* In2TeN (#166): LAK (remark: doubtful: it includes the strain energy of another functional's geometry) formation energy from the elements 0.26 eV atom⁻¹
* Ga5AlN4P2 (#8), +2% biaxial strain in the (001) plane: MS2 strain energy per atom 7.834 meV/atom, average in-plane stress (σ_xx + σ_yy)/2 (tensile > 0) 4.471 GPa